First-principles data

3C-SiC (F-43m) containing 3.0×10²¹ cm⁻³ of substitutional N_C (6.25% of the C sublattice), non-SOC calculation, ordered array of neutral impurities, host at its undoped r2SCAN lattice constants / LAK on r²SCAN geometries (remark: the same calculation in HSE06 missed its lab check) / computed change in the band gap on doping (between the host-like band edges): -0.030 eV
NH$_2$ on non-crystalline SiO$_2$ with 2.1 O–SiMe3 and 2.1 OH per nm², coverage 0.69 per nm², reacted: its N on 1 Si, CH3 came loose from the slab, and in the surface 1 Si-C bond opened / ωB97M-V//r²SCAN+rVV10 (remark: not checked against measurements; one small patch, and a learned potential made the glass; the surface is metastable, as it has a lower form; other products may be lower) / reactive adsorption energy from the gas (negative if exothermic): -0.99 eV
amorphous oxide of Ga and Zn in the atomic ratio 1:2, Ga atom (bonded to 4 O; 3.98 Å from the defect) at an O vacancy holding one H (charge -1; as H on metal; the missing O was bonded to 2 Ga and 1 Zn; nearest metals Ga at 1.6 Å, Ga at 1.7 Å, Zn at 2.1 Å, Zn at 2.6 Å and Zn at 3.5 Å) / LAK on r²SCAN geometries (remark: such values missed their lab check; a learned potential made the glass; metals trap two of the electrons, and in HSE06 such forms are almost never as stable as charge +1) / quadrupole coupling C_Q of ⁷¹Ga: -20.1 MHz
gaseous SiMe2(OEt), name: ethoxodimethylsilicon / CCSD(T)//ωB97X-D3(BJ) (remark: not checked against measurements) / vertical ionization energy: 7.15 eV / adiabatic ionization energy: 5.91 eV / vertical electron affinity: 0.39 eV / adiabatic electron affinity: 1.02 eV / anion vertical detachment energy: 1.65 eV
Cl at the Mo(110)/TiN(111) coincidence interface with Ti-terminated TiN, 1 solute per 0.98 nm², 14:13 surface unit cell match, twist angle 0.8°, TiN strain 0.2% and -2.7% / r²SCAN (remark: not checked against measurements; an idealized interface, with no sites tried inside the TiN) / free-surface segregation energy from a substitutional site in bulk Mo (negative if bound) (solute on the TiN fracture surface): -7.07 eV
reaction Rh(C2H4)2(Cp)* → Rh(C2H4)2* + (Cp)* on Si-terminated MnP-type RhSi(011) (axes b < a < c) / optB88-vdW//rev-vdW-DF2 (remark: this method puts whole depositions too far uphill) / reaction energy (each species adsorbed separately): -1.65 eV
gas-phase reaction Si(CH2tBu)F3 → SiF3 + CH2tBu / a collision-limit estimate on CCSD(T)//PBE0-D3(BJ) (remark: not checked against measurements) / log10 of an upper bound on the high-pressure rate constant in s⁻¹ (200 °C): -25.5 / log10 of an upper bound on the high-pressure rate constant in s⁻¹ (300 °C): -17.6 / log10 of an upper bound on the high-pressure rate constant in s⁻¹ (400 °C): -12.0
amorphous indium gallium zinc oxide with an atomic ratio of In:Ga:Zn = 3:2:1, O atom (bonded to 1 In, 2 Ga and 1 Zn; 3.13 Å from the defect) at an O vacancy (charge +2; the missing O was bonded to 2 In and 2 Ga; nearest metals In at 2.2 Å, Ga at 2.2 Å, Ga at 2.3 Å, In at 2.4 Å and In at 3.0 Å) / r²SCAN (remark: not checked against measurements; a learned potential made the glass; includes a lasting rearrangement of the glass; without the cell's charged background, about 0.2 eV higher per unit of positive charge; with the core hole its sign may differ) / initial-state O 1s binding-energy shift (relative to its element's mean in the defect-free film): -0.39 eV / initial-state O 1s binding-energy shift (relative to the same atom without the defect): 0.21 eV